Calculated properties

KGdTeSe [#160] was studied in r2SCAN+rVV10, where its average Bader volume of K equals 21.8 Å³, its average Bader volume of Gd equals 18.4 Å³, its average Bader volume of Te equals 47.9 Å³ and its average Bader volume of Se equals 40.6 Å³.
Cr6AlSi [#200] was studied in r2SCAN, where its ε″ (interband, 0.5 eV) equals 59, its ε″ (interband, 0.75 eV) equals 31, its ε″ (interband, 1 eV) equals 29, its ε″ (interband, 1.25 eV) equals 34, its ε″ (interband, 1.5 eV) equals 34 and its ε″ (interband, 2 eV) equals 26.
Within r2SCAN+rVV10, Tl5SbSe4Cl2 [#38] is found to have an average Bader volume of Tl of 32.7 Å³, an average Bader volume of Sb of 21.4 Å³, an average Bader volume of Se of 33.3 Å³ and an average Bader volume of Cl of 30.9 Å³.
Ag4Zn [Immm] was studied in r2SCAN, where its cell volume per atom equals 16.6 Å^3/atom.
Ag2ScO4 [#15] was studied in r2SCAN, where its minimum silver–oxygen bond distance d_min equals 2.00 Å and its minimum scandium–oxygen bond distance d_min equals 2.19 Å.
Within r2SCAN, Mg3RhBi [#51] is found to have an orbital-resolved DOS at EF for Rh 4d (eV⁻¹ per Rh atom) of 0.27, an orbital-resolved DOS at EF for Bi 6s (eV⁻¹ per Bi atom) of 0.027 and an orbital-resolved DOS at EF for Bi 6p (eV⁻¹ per Bi atom) of 0.41.
Within r2SCAN, SrAgGe2 [#11] is found to have an ε″ (interband, 0.5 eV) of 10, an ε″ (interband, 0.75 eV) of 11, an ε″ (interband, 1 eV) of 18, an ε″ (interband, 1.25 eV) of 17, an ε″ (interband, 1.5 eV) of 16 and an ε″ (interband, 2 eV) of 13.
EuLuCuTe3 [Cmcm] was studied in HSE06, where its calculated Eg^dir equals 1.21 eV.
Within r2SCAN, Rb3H6TeO6Cl3 [#167] is found to have an absolute value of the nuclear quadrupole coupling constant of hydrogen of 0.240 MHz, a highest nuclear quadrupole resonance frequency of hydrogen of 0.186 MHz, an electric field gradient Vzz at Te of -3.37 ×10²¹ V/m², a tellurium electric field gradient (EFG) asymmetry parameter of 0.00, an electric field gradient Vzz at Cl of -2.48 ×10²¹ V/m² and a chlorine electric field gradient (EFG) asymmetry parameter of 0.31.
Within r2SCAN+U, Ba2MnTaO6 [#139] is found to have a valence-band hole effective mass within the ab plane of 2.2 m₀ and an effective hole mass along the crystallographic c axis of 0.33 m₀.
Within r2SCAN, TmCoSn [#62] is found to have an orbital-resolved DOS at EF for Tm 5d (eV⁻¹ per Tm atom) of 0.54, an orbital-resolved DOS at EF for Co 3d (eV⁻¹ per Co atom) of 0.77, an orbital-resolved DOS at EF for Sn 5s (eV⁻¹ per Sn atom) of 0.011 and an orbital-resolved DOS at EF for Sn 5p (eV⁻¹ per Sn atom) of 0.20.
cuspidine-type Gd4Ga2O9 was studied in r2SCAN, where its minimum gallium–oxygen bond distance d_min equals 1.81 Å and its minimum gadolinium–oxygen bond distance d_min equals 2.23 Å.
Within r2SCAN, ScNi4Zn8 [#139] is found to have a reflectance dip wavelength of 650 nm and a minimum reflectance of the dip of 52 %.
Sc2ZrRh5B2 [P4/mbm] was studied in r2SCAN, where its bare intraband plasma frequency ħω_p equals 3.61 eV, its lowest bare plasma energy over all polarisations equals 1.49 eV, its lowest plasmon energy ħω_pl equals 13.92 eV, its solar absorptivity of the opaque material equals 46 %, its luminous transmittance of a 10 nm thick film equals 28 % and its width of the hyperbolic frequency range equals 0.00 eV.
Within r2SCAN, La3ScP5 [#193] is found to have a real permittivity ε′ at 633 nm of 11 and an Im(ε) at 633 nm of 8.6.
Within r2SCAN+rVV10, Mg2ZnBi2 [#156] is found to have a heat of formation of -0.16 eV atom⁻¹.
SrCa6Ir [#15] was studied in r2SCAN, where its B0 equals 16 GPa.
Within r2SCAN+U, La2ZnNiO6 [#12] is found to have a minimum nickel–oxygen bond distance d_min of 1.88 Å, a minimum zinc–oxygen bond distance d_min of 2.03 Å and a minimum lanthanum–oxygen bond distance d_min of 2.42 Å.
CsCaBiF6 [Imma] was studied in r2SCAN, where its electric field gradient Vzz at Cs equals -6.22 ×10²¹ V/m², its cesium electric field gradient (EFG) asymmetry parameter equals 0.74, its absolute value of the nuclear quadrupole coupling constant of cesium equals 0.516 MHz, its highest nuclear quadrupole resonance frequency of cesium equals 0.104 MHz, its electric field gradient Vzz at Ca equals -3.58 ×10²¹ V/m² and its calcium electric field gradient (EFG) asymmetry parameter equals 0.16.
BaPd5Bi2 [#71] was studied in r2SCAN, where its bare intraband plasma frequency ħω_p equals 3.49 eV, its lowest bare plasma energy over all polarisations equals 2.89 eV, its plasmonic figure of merit −ε′/ε″ at 633 nm equals 0.23, its solar absorptivity of the opaque material equals 43 %, its luminous transmittance of a 10 nm thick film equals 33 % and its width of the hyperbolic frequency range equals 0.00 eV.
BaAuInGe2 [I4mm] was studied in r2SCAN, where its cell volume per atom equals 24.7 Å^3/atom.
Within r2SCAN+rVV10, C12H24N3O12Sm [#146] is found to have a conduction-band effective mass parallel to the ab plane of 15 m₀ and an effective mass of electrons along the crystallographic c axis of 5.7 m₀.
FeNbMo2Se8 [#25] was studied in r2SCAN+rVV10, where its cell volume per atom equals 20.7 Å^3/atom.
LaY3O6 [#5] was studied in HSE06, where its calculated Eg equals 5.19 eV.
Pt2NiSi [#69] was studied in r2SCAN, where its heat of formation equals -0.51 eV atom⁻¹.
BaCu2O4 [#88] was studied in HSE06, where its calculated Eg equals 2.23 eV.
ZnCr2VO6 [#1] was studied in r2SCAN+U, where its absolute value of the nuclear quadrupole coupling constant of vanadium equals 11.0 MHz and its highest nuclear quadrupole resonance frequency of vanadium equals 2.34 MHz.
MnF4 [I41/a] was studied in r2SCAN+U, where its B0 equals 28 GPa.
Sc3Sb2Te [#194] was studied in r2SCAN+rVV10, where its density of states at the Fermi level equals 0.37 per eV per atom.
Zr5Si3 [I4/mcm] was studied in r2SCAN, where its B0 equals 131 GPa.
CuAu3Zn4 [#166] was studied in r2SCAN, where its intensity reflection coefficient at 450 nm equals 59 %, its intensity reflection coefficient at 550 nm equals 60 %, its intensity reflection coefficient at 633 nm equals 76 % and its intensity reflection coefficient at 650 nm equals 81 %.
Within r2SCAN, LaRh6GeSi3 [#187] is found to have a number of electrons in occupied 5d states per La atom of 2.2, an occupied La 5d band center relative to the Fermi level of -3.10 eV, a number of electrons in occupied 4f states per La atom of 0.2, an occupied La 4f band center relative to the Fermi level of -2.04 eV, a number of electrons in occupied 4d states per Rh atom of 8.4 and an occupied Rh 4d band center relative to the Fermi level of -2.87 eV.